r2SCAN+rVV10 with HSE06 band edges predicts that AlInP₂(112) [zincblende (110)] grown on Si₃Ge(112) [diamond structure (110)] has a valence offset (film less substrate) of -0.790 eV and a conduction offset (film less substrate) of 0.572 eV.
PBEsol gives YBe2C4 in Cmcm a formation energy of 0.33 eV per atom.